* KFeCl4 (No. 216): r2SCAN+rVV10 largest atomic magnetic moment 3.80 μ_B, magnetisation μ0M 0.13 T, magnetic energy difference ΔE = E_other − EFM (lowest-energy other order) 0.0 meV per magnetic atom
* CrTaSiO6 (P42nm): r2SCAN+U largest atomic magnetic moment 2.41 μ_B, magnetisation μ0M 0.00 T, magnetic energy difference ΔE = E_other − EFM (lowest-energy other order) -3 meV per magnetic atom
* USbAs (No. 129): r2SCAN+rVV10 largest atomic magnetic moment 1.99 μ_B, magnetisation μ0M 0.00 T, absolute spin polarisation at the Fermi level 0.0 %
* K2MnP2O7 (No. 59): r2SCAN+U largest atomic magnetic moment 4.13 μ_B, magnetisation μ0M 0.00 T, magnetic energy difference ΔE = E_other − EFM (lowest-energy other order) -5 meV per magnetic atom